Simulation summary

## Ti5Fe (P4/mmm)
MS2 results
density of states within about 0.2 eV of the Fermi level: 1.134 states/eV per atom

## Ta2AlC MAX phase (P63/mmc), +2.4% biaxial strain in the (10-10) plane
PBEsol+SOC results
density of states within about 0.2 eV of the Fermi level: 0.367 states/eV per atom